Calculated properties

Ti solute at the (10-13)[1-210] symmetrical tilt grain boundary in hcp Ru, substitutional at the most compressed Ru site, one solute per 0.67 nm² by r2SCAN (remark: this method missed its lab check) -> segregation energy from substitutional solution in bulk ruthenium (negative when the solute is bound) -0.03 eV